- (10-10)-oriented ScIn3S6 surface (space group P-31c): r²SCAN specific surface energy 0.3 J/m2
- (20-21)-oriented Sc3As2Te surface (space group P6_3/mmc): r²SCAN specific surface energy 1.0 J/m2
- (11-1)-oriented monoclinic molybdenum(IV) oxide surface: r²SCAN specific surface energy 1.7 J/m2
- (001)-oriented AgGeSbSe3 surface (space group P2_1/c): r²SCAN (remark: perhaps lowered by a distortion) specific surface energy 0.2 J/m2
- (011)-oriented Y2InN surface (space group Cmcm): r²SCAN specific surface energy 1.1 J/m2
- (10-17)-oriented TlNbI6 surface (space group R3): r²SCAN+rVV10 specific surface energy 0.2 J/m2
- (331)-oriented ZnBe3Se4 surface (space group P-43m): r²SCAN+rVV10 specific surface energy 0.8 J/m2
- (102)-oriented Li2Zr3Pt2AuIn3 surface (space group I-4m2): r²SCAN (remark: may be polar) specific surface energy 1.6 J/m2
- (010)-oriented Zn9Ga4Te11 surface (space group Pm): r²SCAN+rVV10 specific surface energy 0.5 J/m2
- (01-1)-oriented CuGaGeSiAs2P2 surface (space group P1): r²SCAN (remark: may be polar) specific surface energy 1.0 J/m2
- TlSn2Br5 (space group P21/c), (010) surface, another cut: r²SCAN+rVV10 specific surface energy 0.3 J/m2
- V2H (space group C222), (001) surface, another cut: GGA-PBEsol specific surface energy 2.1 J/m2
- (211)-oriented AgCd3 surface (space group Pm-3m): r²SCAN (remark: perhaps lowered by a distortion) specific surface energy 0.5 J/m2
- (001)-oriented LaIrO3 surface (space group Pnma): r²SCAN specific surface energy 1.6 J/m2
- (110)-oriented zinc(II) iodide surface (space group Ibam): r²SCAN+rVV10 specific surface energy 0.1 J/m2
- (11-21)-oriented 10H-carborundum surface (space group P3m1): r²SCAN (remark: may be polar) specific surface energy 3.3 J/m2 [measured: SiC (hexagonal, P63mc): mean surface energy = 3 J/m²]
- (130)-oriented YIn11N12 surface (space group Cm): r²SCAN+rVV10 specific surface energy 1.6 J/m2
- (40-1)-oriented NiCu4Al5 surface (space group C2/m), non-spin-polarized: r²SCAN specific surface energy 1.6 J/m2
- (111)-oriented LaMnB4 surface (space group Cmmm): r²SCAN specific surface energy 1.8 J/m2
- (101)-oriented Ti2Co4BeSi surface (space group I4_1/amd): r²SCAN specific surface energy 2.8 J/m2
- (105)-oriented α-thorium disilicide surface: r²SCAN specific surface energy 0.9 J/m2
- (210)-oriented ScAlTeO6 surface (space group P4_2nm): r²SCAN (remark: may be polar) specific surface energy 1.6 J/m2
- (010)-oriented SbClF6 surface (space group C2/m): r²SCAN+rVV10 specific surface energy 0.1 J/m2
- Ta2CuZn3 (space group P63/mmc), (10-10) surface, another cut: r²SCAN specific surface energy 2.1 J/m2